DFT results

HgPbNa2Cl6 (R3, rhombohedral), +0.75% uniaxial strain parallel to [1-100] by MACE-MPA-0 (machine-learned potential) => V/N 28 Å³/atom
NiMo (P21/m, monoclinic) by LDA => V/N 12 Å³/atom
BiInSr (P3m1, trigonal) by PET-OMat-S (machine-learned potential) => V/N 36 Å³/atom
Cs4IF3 (Pm-3m, cubic) by PET-OMAD-S (machine-learned potential) => V/N 38 Å³/atom